Simulation summary

Crystal & Symmetry & Functional & Lowest Γ-point phonon frequency excluding acoustic modes (imaginary reported as negative) [1/cm] \\
\hline
MoSiC$_2$ & P6$_3$mc & PET-OMat-S (machine-learned potential) & 71.86 \\
Fe$_2$PtPdNi$_4$ & Pmmm & PET-OMat-S (machine-learned potential) & 100.4 \\